Calculated properties

At the PET-OMat-S (machine-learned potential) level, Cu₃AsSe₃S (R3m) shows a transverse wave speed c_T in a polycrystalline solid of 1.846 km s⁻¹ and a Debye temperature from elastic wave velocities of 224.0 K.
According to PBEsol, InB₄N₅ (Imm2) has a transverse wave speed c_T in a polycrystalline solid of 6.462 km s⁻¹ and a Debye temperature from elastic wave velocities of 1096 K.
According to SevenNet-l3i5 (machine-learned potential), Lu4O4HF3 (Pm) has a transverse wave speed c_T in a polycrystalline solid of 2.573 km s⁻¹ and a Debye temperature from elastic wave velocities of 370.5 K.
According to SevenNet-0 (machine-learned potential), ordered Ba₁.₅Sr₀.₅CuO₂Se (I4mm) has a transverse wave speed c_T in a polycrystalline solid of 2.221 km s⁻¹ and a Debye temperature from elastic wave velocities of 270.2 K.
At the PBEsol level, AgTeS (P1) shows a transverse wave speed c_T in a polycrystalline solid of 1.418 km s⁻¹ and a Debye temperature from elastic wave velocities of 162.4 K.
According to PBEsol, ordered YIn₀.₅Ga₀.₅N₂ (Amm2) has a transverse wave speed c_T in a polycrystalline solid of 2.464 km s⁻¹ and a Debye temperature from elastic wave velocities of 331.8 K.
At the PBEsol level, La₂PdSn (P4/mmm) shows a transverse wave speed c_T in a polycrystalline solid of 1.544 km s⁻¹ and a Debye temperature from elastic wave velocities of 174.7 K.
At the PET-OMAD-S (machine-learned potential) level, Ta2NbPd6Al3 (Cmmm) shows a transverse wave speed c_T in a polycrystalline solid of 2.517 km s⁻¹ and a Debye temperature from elastic wave velocities of 341.8 K.
At the PET-OMAD-S (machine-learned potential) level, Zn₂Cd₃In₂S₈ (F222) shows a transverse wave speed c_T in a polycrystalline solid of 2.109 km s⁻¹ and a Debye temperature from elastic wave velocities of 245.6 K.
At the PET-OMat-S+D3(BJ) (machine-learned potential) level, Be₂Al₂Si₂P₅N (P1) shows a transverse wave speed c_T in a polycrystalline solid of 4.875 km s⁻¹ and a Debye temperature from elastic wave velocities of 644.5 K.
At the PET-OMat-S+D3(BJ) (machine-learned potential) level, Li₂AcBSe₂S₂ (Fmm2) shows a transverse wave speed c_T in a polycrystalline solid of 2.440 km s⁻¹ and a Debye temperature from elastic wave velocities of 302.4 K.
According to PET-OMat-S (machine-learned potential), ordered CuIn₀.₅Ga₀.₅SeS (Fmm2) has a transverse wave speed c_T in a polycrystalline solid of 2.297 km s⁻¹ and a Debye temperature from elastic wave velocities of 272.9 K.
At the MACE-MPA-0+D3(BJ) (machine-learned potential) level, In₅GaAs₄Sb₂ (C222) shows a transverse wave speed c_T in a polycrystalline solid of 1.891 km s⁻¹ and a Debye temperature from elastic wave velocities of 204.1 K.
At the PET-OMat-S (machine-learned potential) level, VMoSiGe3 (Cm) shows a transverse wave speed c_T in a polycrystalline solid of 3.985 km s⁻¹ and a Debye temperature from elastic wave velocities of 534.8 K.
At the PBEsol level, Rb₂MgZnSTe₂ (Cm) shows a transverse wave speed c_T in a polycrystalline solid of 1.679 km s⁻¹ and a Debye temperature from elastic wave velocities of 175.5 K.
According to MACE-MPA-0 (machine-learned potential), Mo₃AlGa₂Sb₃ (Fmm2) has a transverse wave speed c_T in a polycrystalline solid of 3.078 km s⁻¹ and a Debye temperature from elastic wave velocities of 393.2 K.